Computed values

Ru adatom on Zn(0001); r2SCAN+rVV10 (remark: this method missed its lab check on metal adatoms; the adatom is partly embedded, or the surface buckles under it); atomic adsorption energy with respect to the isolated atom (negative means binding): -3.793 eV
bare copper(111), reaction C2H5* → C2H4 + H* at a full inhibitor layer of iodoethane (bound by EtI → C2H5* + I*; 2.7 per nm²), cell footprint 1.48 nm²; r2SCAN+rVV10 (remark: this method missed its lab check on layers' densities and losses); reaction barrier: 0.78 eV; ΔE$_{rxn}$ to the adsorbed products: 0.48 eV; overall reaction energy to the desorbed, non-interacting products: 0.95 eV; by-product desorption energy: 0.46 eV
amorphous-phase InGaZnO$_{4}$, O atom (bonded to 2 In, 1 Ga and 1 Zn; 2.79 Å from the defect) at an O vacancy holding one H (charge +1; as H on metal; the missing O was bonded to 2 Ga and 1 Zn; nearest metals Ga at 1.8 Å, Zn at 2.0 Å, Ga at 2.8 Å, Zn at 3.2 Å and In at 3.3 Å); r²SCAN (remark: such values missed their lab check; a learned potential made the glass); ¹⁷O QCC (C_Q): 2.41 MHz; asymmetry parameter of the nuclear quadrupole interaction: 0.42
CH$_{3}$C(O)$_{2}$CHC(CH$_{2}$)O* → CH$_{3}$C(O)$_{2}$CHC(CH)O* + H* on Ru(10$\bar{1}$5); rev-vdW-DF2 (remark: this method missed its lab check); reaction barrier measured from the adsorbed reactant: 1.08 eV
α-cristobalite SiO2(101) with 4.9 single silanols per nm², band of the Hf-N stretch of N bonded to two C and Hf (mixed with the rock of CH3 bonded to N; the 2nd highest in wavenumber of 3 such; one mode per cell) at the reacting site after the step O-H* + Hf(NEtMe)4 → O-Hf(NEtMe)3* + HNEtMe, 1.6 nm² cell; r2SCAN+rVV10 (remark: such values missed their lab check in r2SCAN+rVV10; the product may have lower forms); vibrational frequency in the harmonic approximation: 519 1/cm; harmonic band position after H → D exchange: 466 1/cm
clean (110) surface of Mo, reaction WF5* → WF4* + F* (further dissociation; following WF6 → WF5* + F*; the grafted W is bonded to four Mo of the surface), cell cross-section 1.12 nm² parallel to the surface; transition-state theory on r2SCAN+rVV10 (remark: not checked against measurements); lg(k/s⁻¹) at 100 °C: 10.2; lg(k/s⁻¹) at 200 °C: 10.6; lg(k/s⁻¹) at 300 °C: 10.9; lg(k/s⁻¹) at 400 °C: 11.1
(110) surface of germanium with every outermost atom terminated by a single hydrogen atom, etch step (*Ge)(*GeH)GeF2 + HF(g) + H2O(g) → (*Ge)GeF3 + *GeH2 + H2O(g) (HF breaking the Ge-Ge chain bond, with H2O as the proton's relay; once the site has reacted with 1 HF), computational cell spanning 1.36 nm² in the surface plane; HSE06-D3(BJ)//r2SCAN+rVV10 with a ωB97M-V cluster correction (remark: r2SCAN+rVV10 missed its lab check on barriers); E$_{act}$ (adsorbed reactants → TS): 1.89 eV; transition-state energy relative to the separated reactants: 1.07 eV; backward activation energy E$_{a}$,b (adsorbed products as reference): 1.28 eV
monoclinic HfO$_{2}$ (#14), Ru interstitial, charge +2, spin 1, about Ci symmetry, nucleus: O with 1 Ru at 2.00 Å and 3 Hf at 2.12 to 2.22 Å, 2.0 Å from the atom with the most spin, mean of 2 alike; HSE (remark: the ground state is unsure); isotropic hyperfine parameter a for ¹⁷O: -2.56 MHz; electron–nuclear dipolar coupling constant T for ¹⁷O (A∥ = A$_{iso}$ + 2T): -2.70 MHz; ¹⁷O quadrupole coupling constant: -3.26 MHz; nuclear quadrupole coupling asymmetry η: 0.41; spin density integrated over the atom's Voronoi cell: 0.047 electrons; PAW-sphere s spin population of the atom: 0.001 electrons
diamond cubic Si, substitutional S impurity, [defect] = 1×10²⁰ cm⁻³, q = +2, ignoring scattering from mobile carriers; HSE06 (partly with r2SCAN force constants) + T-matrix and Boltzmann transport (remark: the same calculation in r2SCAN missed its lab check on dopants that give free carriers; from a small supercell, whose images affect the defect strongly); κ$_{L}$ reduction at 300 K: 23 %; excess thermal resistivity at 300 K: 1.8 m K/kW
clean (100) surface of TiN, WF6 adsorbed, cell footprint 1.16 nm²; transition-state theory on r2SCAN+rVV10 (remark: not checked against measurements); Arrhenius activation energy of molecular desorption at 250 °C: 3.57 eV; base-10 logarithm of the Arrhenius A factor for non-dissociative desorption in s⁻¹ at 250 °C: 18.0; base-10 logarithm of the rate constant for desorption of the intact molecule in s⁻¹ at 150 °C: -24.5; base-10 logarithm of the rate constant for desorption of the intact molecule in s⁻¹ at 250 °C: -16.3; base-10 logarithm of the rate constant for desorption of the intact molecule in s⁻¹ at 350 °C: -10.8; base-10 logarithm of the rate constant for desorption of the intact molecule in s⁻¹ at 450 °C: -6.9
amorphous In-Ga-Zn-O (In:Ga:Zn = 4:2:3), O atom (bonded to 1 In, 1 Ga and 2 Zn at 1.90 to 2.14 Å), defect-free quenched configuration #3; LAK on r2SCAN geometries (remark: such values missed their lab check; a learned potential made the glass); ¹⁷O QCC (C_Q): 1.39 MHz
gas-phase reaction Si(nPr)F3 → SiF3 + nPr; ωB97M-V//PBE0-D3(BJ); BDE_298: 417.6 kJ/mol; Δ$_{r}$G (298 K, 1 bar): 361 kJ/mol; Δ$_{r}$G (500 K, 1 bar): 321 kJ/mol; Δ$_{r}$G (700 K, 1 bar): 281 kJ/mol
the reaction cyclo[CH2CH2CH2CH2CH]* → cyclo[CH2CH2CH2CHCH]* + H* on Si/Ti-terminated Ti5Si3(0001); optB88-vdW//rev-vdW-DF2 (remark: the same calculation in rev-vdW-DF2 missed its lab check; the program warned about an electronic state); reaction barrier measured from the adsorbed reactant: 0.91 eV
β-Si$_{3}$N$_{4}$(0001) with NH$_{2}$ and NH coverages of 6.0 and 6.0 nm⁻², band of the antisymmetric N-H stretch of weakly hydrogen-bonded NH2 bonded to Hf and Si (one mode per cell) at the reacting site after the step N-HfCl3* + NH3 → N-HfCl2(NH2)* + HCl (earlier: HfCl4 binds at N-H and loses Cl as HCl), cell covering 1.5 square nanometres; r2SCAN+rVV10 (remark: not checked against measurements; the product may have lower forms); integrated IR absorption intensity per cell, polarised along the surface normal: 6.9 km/mol
4H-SiC, K-for-C substitution, Wyckoff 2b site, 4-fold coordinated by Si, mean neighbour distance 1.88 Å; r2SCAN with HSE06 band edges (remark: a lower state may be missing; an unsure finite-size correction; a charge may not be stable; the host's gap may be too narrow); (+4/+3) defect level above the top of the valence band: 1.03 eV; (+4/+3) defect level below the bottom of the conduction band: 2.11 eV; (+3/+2) defect level above the top of the valence band: 1.16 eV; (+3/+2) defect level below the bottom of the conduction band: 1.98 eV
Ti2AlC (P63/mmc), O trapped at a vacancy of Ti, O next to 3 Ti, one Al atom moved from its own site to a site of Ti, including the vacancy's formation, O taken from O2 gas, removed Ti referred to the pure element; r2SCAN+rVV10 on rescaled r2SCAN geometries (remark: not checked against measurements); E$_{sol}$ (no ZPE): -0.18 eV; energy of solution corrected for zero-point vibrations using r2SCAN frequencies: -0.16 eV
gas-phase reaction RuO4 + HOSiH2OSiH2OH → RuO3(OSiH2OSiH2OH)(OH), second reactant: a molecular model of a pair of neighbouring silanols; surface modeled: silica; ωB97X-D3(BJ); Hirshfeld partial charge on the Ru atom of the first reactant: 1.07 e; length of the reacting H–O bond in the second reactant: 0.97 Å; Mayer bond order (MBO) of the reactive H–O bond in the second reactant: 0.93
gaseous LaI2(OH), name: hydroxodiiodolanthanum; ωB97X-D3(BJ); zero-point energy: 0.363 eV; lowest harmonic vibrational wavenumber: 22 1/cm; highest ν$_{harm}$: 3965 1/cm
silicon-doped wurtzite Al$_{0.75}$Sc$_{0.25}$N (6.25% of the cation sites) with 2.08% compensating cation vacancies, film orientation (0001), +2% biaxial strain, Al$_{32}$Sc$_{12}$Si$_{3}$N$_{48}$ simulation cell, one quasi-random structure; r2SCAN+rVV10 (remark: this method missed its lab check); basal-plane high-frequency permittivity ε$_{∞}$,11, 3 ∥ c: 4.84; electronic dielectric constant along [0001]: 5.07
CCHCHC on I/Rh(111) at an I precoverage of 3.0 atoms/nm², 1.01 nm² of surface per periodic cell; rev-vdW-DF2; nearest surface Rh distance from adsorbate C: 1.96 Å; longest carbon-carbon bond length in the adsorbate: 1.46 Å; length of the C–H bond in the adsorbed state: 1.09 Å
gas-phase reaction MoH2Cp2 → MoH2Cp + Cp; RPBE//PBE0-D3(BJ) (remark: not checked against measurements; a ground state's spin is unsure); 298 K enthalpy of reaction: 425.6 kJ/mol
gas-phase addition pathway from MoO$_{2}$Cl$_{2}$ + SiH$_{4}$ to MoH(O)(SiH$_{3}$O)Cl$_{2}$; ωB97M-V//ωB97X-D3(BJ) (remark: not checked against measurements); H(products) − H(reactants) at 298 K: -40.7 kJ/mol; Gibbs free energy of reaction at 100 °C and 1 bar: 7.5 kJ/mol; Gibbs free energy of reaction at 200 °C and 1 bar: 21.1 kJ/mol; Gibbs free energy of reaction at 300 °C and 1 bar: 34.7 kJ/mol; Gibbs free energy of reaction at 400 °C and 1 bar: 48.1 kJ/mol
CH$_{2}$C(O)CHC(C)O* → CH$_{2}$C(O)CHCC* + O* on Co(0001); harmonic transition-state theory on r2SCAN+rVV10//rev-vdW-DF2 (remark: the same calculation in rev-vdW-DF2 missed its lab check on barriers; its magnetic state may differ from rev-vdW-DF2's); log₁₀ of the forward rate constant k$_{f}$ (s⁻¹) at 200 °C: 4.0; log₁₀ of the forward rate constant k$_{f}$ (s⁻¹) at 300 °C: 5.7; log₁₀ of the forward rate constant k$_{f}$ (s⁻¹) at 400 °C: 6.8; log10 of the reverse rate coefficient in s⁻¹ per surface site at 300 °C, for unit coverages of the reacting species: 1.8
amorphous In-Ga-Zn-O (In:Ga:Zn = 3:1:1), Ga atom (bonded to 5 O; 3.00 Å from the defect) at interstitial H (charge -1; as a hydroxyl; nearest metals In at 2.7 Å, In at 2.7 Å, In at 2.9 Å, In at 3.0 Å and Ga at 3.0 Å); r²SCAN (remark: not checked against measurements; a learned potential made the glass; metals trap two of the electrons, and in HSE06 such forms are almost never as stable as charge +1; without the cell's charged background, about 0.2 eV higher per unit of positive charge; with the core hole its sign may differ); Ga 1s binding energy shift in the initial-state approximation, relative to the Ga mean in the pristine film: -0.14 eV; Ga 1s binding energy shift in the initial-state approximation, relative to the same atom without the defect: 0.11 eV
delta′-Al3Li (Pm-3m); r²SCAN (remark: not checked against measurements); square of the Drude plasma energy, (ħω_p)²: 77.9 eV²
N adatom defect in free-standing monolayer h-BN; dielectric-dependent range-separated hybrid r2SCAN (remark: the conduction band edge is a weakly bound state; such values missed their lab check); (+1/0) defect level below the bottom of the conduction band: 6.16 eV; (0/-1) defect level below the bottom of the conduction band: 3.93 eV
the gas-phase protolysis PtCl2(CO)2 + HI → PtClI(CO)2 + HCl; CCSD(T)//ωB97X-D3(BJ) (remark: the same calculation in ωB97M-V missed its lab check on activation energies; its basis overbinds saddles with such heavy atoms, so the barrier is probably too low); enthalpic barrier at 298 K from infinitely separated reactants along the singlet reaction path: 51.9 kJ/mol
Mn(MeCp)(CO)3 adsorbed on hydroxylated α-Al2O3(0001), with 15.3 bridging OH per nm², molecularly adsorbed at 0.73 per nm²; HSE06-D3//r2SCAN+rVV10 (remark: not checked against measurements); adsorption energy E$_{ads}$ (negative = exothermic): -0.92 eV
amorphous TiO$_{2}$ with 4.1×10¹⁴ OH/cm², reaction C5H13O3Si* + H2O → C5H14O3Si + OH* at a full inhibitor layer of trimethoxy(propyl)silane (bound by Si(nPr)(OMe)3 + H* → SiC5H13O2* + CH4O; 2.0 per nm²), 1.46 nm² supercell, gas pressure 10 Pa; transition-state theory on r2SCAN+rVV10 (remark: this method missed its lab check on layers' densities and losses; one patch of a glass that a learned potential made; the loss may only thin the layer; the reference surface relaxed to a lower form; with estimated vibrations); log10 of net reaction events per site per second at 150 °C, disregarding competing reactions: -8.6; log10 of net reaction events per site per second at 250 °C, disregarding competing reactions: -5.5; log10 of net reaction events per site per second at 350 °C, disregarding competing reactions: -3.4; log10 of net reaction events per site per second at 450 °C, disregarding competing reactions: -2.0
perovskite-structured CaTiO$_{3}$, (111) epilayer with -2% biaxial strain, sp. gr. P21/c, pseudocubic a ≤ b ≤ c; DFT-LDA (remark: the same calculation in PBEsol on the r2SCAN+rVV10 structure missed its lab check); electronic dielectric constant along a: 6.29; electronic dielectric constant ε$_{∞}$ along b: 6.27; clamped-ion dielectric constant in the c direction: 6.27
zinc blende GaN with Dy on 16.7% of the cation sites, stress-free, one quasi-random Ga40Dy8N48 cell; r2SCAN+rVV10; effective number of nearest neighbors of Ga: 4.0; mean bond length of gallium atoms: 1.960 Å; effective number of nearest neighbors of Dy: 4.0; mean bond length of dysprosium atoms: 2.211 Å; effective number of nearest neighbors of N: 3.8; mean bond length of nitrogen atoms: 1.979 Å
gaseous ReI3; ωB97M-V//PBE0-D3(BJ); ground-state multiplicity: 5